DFT results

GeAsSe [Pnna], Sb on the Se site (Sb_Se) / r2SCAN+rVV10 with HSE06 band edges (remark: this method missed its lab check) / (1+/0) level relative to the valence band maximum 0.56 eV / (1+/0) level's depth below the conduction band minimum 1.70 eV / (0/1−) level relative to the valence band maximum 1.35 eV / (0/1−) level's depth below the conduction band minimum 0.92 eV
vacant O site in amorphous In–Ga–Zn oxide (In:Ga:Zn = 5:1:6), number of atoms: 162, sample index: 5 / r2SCAN + transition-state theory (remark: a learned potential made the glass; not checked against measurements) / common logarithm of the defect's diffusion coefficient in cm² s⁻¹, charge state +2, 100 °C -15.0 / common logarithm of the defect's diffusion coefficient in cm² s⁻¹, charge state +2, 200 °C -12.1 / common logarithm of the defect's diffusion coefficient in cm² s⁻¹, charge state +2, 300 °C -10.2 / common logarithm of the defect's diffusion coefficient in cm² s⁻¹, charge state +2, 400 °C -8.9
gas-phase reaction Ag(dmp) → Ag + dmp, dmp: 3-dimethylaminopropyl / ωB97M(2)//PBE0-D3(BJ) (remark: not checked against measurements) / enthalpy of bond dissociation at 298 K 181.6 kJ/mol
perovskite-phase CaTiO3 with Ca and O vacancies (1 and 1, respectively, per 8 formula units), lowest-energy configuration found, zero stress, space group P1, pseudocubic axes a ≤ b ≤ c, single-domain response at 0 K and constant strain / r2SCAN+rVV10 with PBEsol's Born charges and ε∞ (remark: this method missed its lab check; functionals disagree over twofold along one direction; functionals give different space groups; the cell is polar, so this may be a frozen ferroelectric's response; r2SCAN+rVV10 overestimates undoped CaTiO3's permittivity) / smallest principal value of the zero-frequency dielectric tensor 42.6 / principal static dielectric constant ε2 (ε1 ≤ ε2 ≤ ε3) 73.4 / static dielectric constant εs (largest principal component) 121
low-density a-InGaZnO4 model with ρ = 5.24 g·cm⁻³, O atom (bonded to 1 In and 2 Ga; 3.94 Å from the defect) at an O vacancy (charge 0; the missing O was bonded to 1 In, 1 Ga and 1 Zn; nearest metals Ga at 1.5 Å, In at 1.9 Å, Zn at 3.0 Å, Zn at 3.4 Å and Zn at 3.7 Å) / LAK on r2SCAN geometries (remark: such values missed their lab check; a learned potential made the glass) / ¹⁷O quadrupolar coupling constant C_Q 3.78 MHz
the gas-phase reaction AlH2(iPr) → AlH3 + propene / PBE0-D3(BJ) (remark: not checked against measurements) / reaction enthalpy change, ΔH_rxn (298 K) 110.7 kJ/mol / entropy of reaction at 298 K and 1 bar 136 J/(mol K)
a-SiO2 with 4.1 OH/nm², etch step (*O)3Si(OH) + COF2(g) → (*O)3SiF + COF(OH)(g) (COF2 replacing OH), Si site with initial Si–O bond lengths of 1.59, 1.61, 1.64 and 1.65 Å, cell area 1.45 nm² / HSE06-D3(BJ)//r2SCAN+rVV10 (remark: r2SCAN+rVV10 missed its lab check on barriers; one patch of a glass that a learned potential made; one site of one small amorphous model; the surface is metastable, as it has a lower form) / Ea from the adsorbed state 1.50 eV / transition-state energy vs. reactants at infinite separation 1.07 eV / reverse barrier from the adsorbed products 2.14 eV
2H-phase WS2 (P63/mmc) with 2% V-for-W substitution (dopant concentration 3.7×10²⁰ cm⁻³), bulk layered material, ordered neutral dopants, lattice constants fixed at pristine r2SCAN+rVV10 values, SOC neglected / LAK on r2SCAN+rVV10 geometries (remark: the same calculation in HSE06 missed its lab check) / hole conductivity effective mass 0.711 mₑ / ħω_p 0.845 eV
MoO2Cl2 adsorbed on hydroxylated wurtzite ZnO(0001) with 5.6 bridging OH per nm², coverage 0.92 × 10¹⁴ cm⁻², molecular state / r2SCAN+rVV10 (remark: partly dissociated, with a bond stretched by over 18%; the slab has an unscreened polarization field; a bond of the surface opens) / shortest bond from adsorbate Cl to surface Zn 2.34 angstrom / shortest bond from adsorbate O to surface Zn 2.08 angstrom / shortest bond from adsorbate Mo to surface O 1.78 angstrom / maximum adsorption-induced Mo–Cl bond length change 0.443 angstrom / maximum adsorption-induced Mo–O bond length change 0.081 angstrom
the gas-phase reaction Al(dmap)Cl2 → Al(CH3N(CH2)CH3)Cl2 + CH3CHO, dmap: 1-dimethylamino-2-propoxide / r2SCAN+rVV10//PBE0-D3(BJ) (remark: not checked against measurements) / molar enthalpy of reaction at 298 K 275.8 kJ/mol
Si–O bond cleavage by HF in the low-k organosilicate cluster model Si(CH3)2(OH)-OSiH3 in aqueous solution, microsolvated by 3 extra waters, 1 mol/L etchant, associative route / LC-ωPBE-D3(BJ)/SMD//B3LYP-D4 (remark: this method missed its lab check) / relative Gibbs energy of the pre-reactive complex (25 °C, separated reactants as zero) 24.2 kJ/mol / G(TS1) − ΣG(isolated reactants) at 25 °C (Si–F bond formation and 3 H transfers) 85.0 kJ/mol / free-energy difference at 25 °C (first intermediate, an adduct, minus separated reactants) 76.1 kJ/mol / Gibbs free energy change from the separated reactants to the second intermediate, an adduct, at 25 °C 78.9 kJ/mol / G_rel of the product complex (25 °C, reference: infinitely separated reactants) 14.8 kJ/mol
bare amorphous Al2O3, reaction [C4H12NSi]* + Hf(NMe2)4 → NMe2* + [C4H12NSi]Hf(NMe2)3* (Hf(NMe2)4 = tetrakis(dimethylamido)hafnium) at a full inhibitor layer of (dimethylamino)trimethylsilane (bound by SiMe3(NMe2) → SiC4H12N* + CH3*; 0.9 per nm²), 1.11 nm² cell, gas at 10 Pa / transition-state theory on rev-vdW-DF2//r2SCAN+rVV10 (remark: not checked against measurements; a higher saddle may lie on the way; an unconfirmed saddle; one patch of a glass that a learned potential made; the product can fall back, so it assumes a further step that takes 1 s; with estimated vibrations) / log10 of the net rate per site in s⁻¹ at 150 °C, ignoring competing reactions -10.5 / log10 of the net rate per site in s⁻¹ at 250 °C, ignoring competing reactions -11.9 / log10 of the net rate per site in s⁻¹ at 350 °C, ignoring competing reactions -12.8
one W atom filling a monovacancy 5.2 Å beneath the Mo(111) surface / r2SCAN+rVV10 on rescaled rev-vdW-DF2 geometries (remark: the same calculation in rev-vdW-DF2 missed its lab check on pure metals) / E_f(W_Mo) with respect to solid W and Mo 0.03 eV
polar o-phase (Pca21) ZrO2 (011) film with 4 layers of metal ions and vacuum on both sides, polar axis [001], adsorbed species: OH⁻ (positive face) and H⁺ (negative face), 1 each per 38 Å² / HSE06 on r2SCAN+rVV10 geometries (remark: not checked against measurements; sensitive to the arrangement of H) / vacuum level step across the film (positive-polarization side minus negative-polarization side) 1.18 eV
loss of one F atom from adsorbed SiFI3 to the surface, forming SiI3* and F*, on Si-terminated MoSi2(112) in the tetragonal phase / harmonic transition-state theory on rev-vdW-DF2 (remark: this method missed its lab check on barriers; an adsorbate has partly split; the path may rise further; a lower path, on which other bonds change too, may exist; the barrier may be far too high, as the path may not begin at the reactant's lowest pose; only an estimate, as no saddle converged) / log10(kf/s⁻¹) at 200 °C -9.3 / log10(kf/s⁻¹) at 300 °C -5.8 / log10(kf/s⁻¹) at 400 °C -3.2
interstitial H in amorphous In-Ga-Zn oxide (In:Ga:Zn = 4:2:3) / HSE06 (relaxed in HSE06) + transition-state theory with r2SCAN prefactors (remark: a learned potential made the glass; the activation energy is too high, to judge by measurements) / SD over samples of the activation energy for defect diffusion (charge +1, 100–400 °C) 0.17 eV
GaAs [F-43m], under a constant hydrostatic tension of 2 GPa, in tension along [111], other stresses relaxed, stress and strain counted from the hydrostatic state / r²SCAN / dilatation at 1% applied strain in tension 0.7 % / dilatation at 2.5% applied strain in tension 1.8 % / dilatation at 5% applied strain in tension 3.7 % / dilatation at 7.5% applied strain in tension 5.8 % / dilatation at 10% applied strain in tension 8.0 % / dilatation at 12.5% applied strain in tension 10.3 %
tmeda adsorbed on Co/Si-terminated CoSi(100), tmeda: tetramethylethylenediamine / optB88-vdW//rev-vdW-DF2 (remark: the same calculation in rev-vdW-DF2 missed its lab check on binding energies) / G_ads (harmonic), 10 Pa, 200 °C -0.51 eV / G_ads (harmonic), 10 Pa, 300 °C -0.19 eV / G_ads (harmonic), 10 Pa, 400 °C 0.12 eV
Ru(0001), with a quarter layer of O in hcp hollows (2×2), reaction Pt(MeCp)Me3 → Pt(MeCp)Me2* + Me* (dissociative adsorption), 1.01 nm² cell / rev-vdW-DF2//r2SCAN+rVV10 (remark: not checked against measurements) / adsorption energy before reaction (negative if bound) -1.01 eV / energy of reaction, from isolated reactants to product -0.87 eV / E_rxn at the most stable site found (product vs. separated reactants) -1.67 eV
aqueous cleavage of the Si-O bond of Si(C2H5)(OH)2-OSiH3 (a cluster model of a low-k film or a silane's monolayer) by acid hydrolysis with H3O⁺, microsolvated by 3 extra waters, 1 mol/L etchant, associative route / B3LYP-D4/C-PCM (remark: this method missed its lab check; probably too high, as the hydronium must stay beside the bond) / rise in G at 25 °C evaluated between the same two points as the ωB97M-V barrier 101.9 kJ/mol
SiO2/Ge(001) interface, mean line of the regular Ge atoms inside the Ge in a stack / HSE06 ΔSCF (remark: one small model of the interface) / difference of the Ge 2p binding energy from that of gaseous GeH4 (the solid's counted from the valence band maximum of Ge, and the gas's from the vacuum level) -7.51 eV
dissociation of AlF(NH2)2 into Al(NH2)2 and F in the gas phase / B2GP-PLYP-D3(BJ)//ωB97X-D3(BJ) (remark: not checked against measurements) / bond dissociation energy D_0 6.84 eV
Al3Ru2 [I4/mmm], substitutional Ru on the Al sublattice paired with a single Al vacancy / r²SCAN (remark: not checked against measurements; its lowest form is Ru vacancy plus 2 × Ru on Al's site; uses lower magnetic states in which it wasn't relaxed) / pressure derivative of the migration enthalpy, ∂Hm/∂p, for jumps within the basal plane -1.2 Å3 / Vineyard prefactor of the jump rate, basal-plane hop 110 THz / absolute value of the imaginary vibrational frequency at the transition state for diffusion within the basal plane 4.4 THz
Si-I, C–Cu defect pair (C_Si–Cu_i), N↑ − N↓ equivalent to 0 μB at q = +1 and 1 μB at q = 0 / DD-r2SCAN (remark: one charge is never the lowest (negative U); the pair isn't bound at some charges; such barriers missed their lab check, and real ones can be far lower) / Marcus-theory energy barrier to electron capture, initial charge +1 0.31 eV